DFT results

DD-PBE0 on HSE06 geometries predicts that a missing In atom in bixbyite indium sesquioxide (charge -2, spin 1/2, on the In site with 6 O at a mean 2.19 Å, about C1 symmetry, nucleus: In with 6 O at 2.13 to 2.23 Å, 4.71 Å from the atom with the most spin) (remark: this charge is never the stable one) has a quadrupolar coupling constant CQ of ¹¹⁵In of -100 MHz and an atomic spin population (Voronoi partitioning) of 0.000 electrons.
PBEsol on HSE06 geometries gives a native O interstitial in InGaZnO4 (IGZO) (space group No. 10) (Ga and Zn ordered in rows, charge +1, spin 1/2, about Cs symmetry, nucleus: In with 6 O at 2.14 to 2.26 Å, 5.71 Å from the atom with the most spin, mean of 2 alike) (remark: the state is in doubt) a quadrupolar coupling constant CQ of ¹¹⁵In of 191 MHz and an atomic spin population (Voronoi partitioning) of 0.001 electrons.